{"formula": "NiSi₂ (110)/WSSe monolayer (S side down) contact", "xc": "r2SCAN+rVV10 with HSE06 band edges", "remark": "this method failed a lab check: a barrier's change between two contacts, against spectra", "Φ_Bn [eV]": 0.885, "Φ_Bp [eV]": 1.04}
{"formula": "Pm3̄m VIr₃ (110) on a F4̄3m ErNiSb (110) substrate", "xc": "r2SCAN+rVV10", "remark": "this method failed a lab check: work of separation", "work per unit area to separate the interface into two free surfaces [J/m²]": 3.55}
{"formula": "Pbca PdS₂ (001)/I4̄2d CuInSe₂ (103) junction", "xc": "r2SCAN+rVV10 with HSE06 band edges", "valence band offset E_v(PdS₂) − E_v(CuInSe₂) [eV]": 0.118, "conduction band offset E_c(PdS₂) − E_c(CuInSe₂) [eV]": 0.282}
{"formula": "Pnnm CuSe₂ (010) on a P6₃/mmc LiNbO₂ (0001) substrate", "xc": "r2SCAN+rVV10", "remark": "this method failed a lab check: work of separation", "work per unit area to separate the interface into two free surfaces [J/m²]": 0.951}
{"formula": "P63/mmc K3Bi(0001) on Fd-3m Si(111)", "xc": "r2SCAN+rVV10 with HSE06 band edges", "valence band offset E_v(K₃Bi) − E_v(Si) [eV]": 0.458, "conduction band offset E_c(K₃Bi) − E_c(Si) [eV]": -0.488}
{"formula": "I4̄2d AgAlSe₂ (101)/P6₃/mmc MoTe₂ (0001) junction", "xc": "r2SCAN+rVV10 with HSE06 band edges", "valence band offset E_v(AgAlSe₂) − E_v(MoTe₂) [eV]": -0.782, "conduction band offset E_c(AgAlSe₂) − E_c(MoTe₂) [eV]": 0.322}
{"formula": "P6₃/mmc PdTe (0001) deposited on P4₂/nmc ZrO₂ (101)", "xc": "r2SCAN+rVV10 with HSE06 band edges", "remark": "this method failed a lab check: a barrier's change between two metals on one substrate", "Φ_Bn [eV]": 2.10, "Φ_Bp [eV]": 3.59}
{"formula": "amorphous P0.7Mg0.3O2.05 on GaN", "xc": "r2SCAN with hybrid band edges", "remark": "a learned potential made the glass; this method failed a lab check: barrier for electrons", "conduction band offset E_c(P₀.₇Mg₀.₃O₂.₀₅) − E_c(GaN) [eV]": 4.06}
{"formula": "TaW", "sg": "Cmmm", "xc": "DFT-r2SCAN", "E_f [eV atom⁻¹]": -0.06}
{"formula": "AlGaSb₂ (001)–C₄₉-TiSi₂ interface", "xc": "DFT-r2SCAN", "interface energy [J/m²]": 1.09}
{"formula": "P6₃/mmc Mg (0001) on a P6₃/mmc Er (0001) substrate", "xc": "r2SCAN+rVV10", "work per unit area to separate the interface into two free surfaces [J/m²]": 1.92, "minimum atom–atom distance between film and substrate [Å]": 3.11, "interfacial contact potential [eV]": 0.495}
{"formula": "P6₃/mmc MoSe₂ (0001) on a P3̄m1 SnS₂ (0001) substrate", "xc": "r2SCAN+rVV10", "work per unit area to separate the interface into two free surfaces [J/m²]": 0.275, "minimum atom–atom distance between film and substrate [Å]": 3.50, "dipole potential step across the interface [eV]": -0.0724}
{"formula": "4H-SiC covered by a-Sr₀.₇Si₀.₃O₁.₃", "xc": "r2SCAN with hybrid band edges", "remark": "a learned potential made the glass", "valence band offset E_v(4H-SiC) − E_v(Sr₀.₇Si₀.₃O₁.₃) [eV]": 2.02}
{"formula": "GaSe on WTeS", "xc": "r2SCAN+rVV10 with HSE06 band edges", "conduction band offset E_c(GaSe) − E_c(WTeS) [eV]": 1.02}
{"formula": "P21/c ZrO2(11-1) on Fm-3m CdO(100)", "xc": "r2SCAN+rVV10 with HSE06 band edges", "valence band offset E_v(ZrO₂) − E_v(CdO) [eV]": -0.358, "conduction band offset E_c(ZrO₂) − E_c(CdO) [eV]": 3.97}
{"formula": "Ti4ZnN2", "sg": "Cmcm", "xc": "DFT-r2SCAN", "remark": "the crystal is unstable", "driving force (−ΔE) for reaction with solid copper [eV per Cu atom]": 0.07}